First-principles data

NiO6SeSr [P312], P = 6 GPa by B3PW91 -> theoretical bandgap 3.4 eV
CaGeTe2 [P1] by HSE06 -> theoretical bandgap 1.3 eV